First-principles data

Within HSE06-D3(BJ)//r2SCAN+rVV10, the ligand transfer F* + SiCl4 → Cl* + SiFCl3, which hands Cl to a top Si atom (originally bonded to 3 O and 1 F) on amorphous SiO2 with 4.1×10¹⁴ F atoms/cm² (periodic surface cell, 1.45 nm² in area) (remark: r2SCAN+rVV10 missed its lab check on barriers; one patch of a glass that a learned potential made) is found to have an energy barrier from the adsorbed state of 2.22 eV, a transition-state energy relative to the separated reactants of 1.57 eV, a reverse barrier from the adsorbed products of 1.73 eV and an E_a,overall (largest rise from any state to a later one, incl. desorption) of 2.22 eV.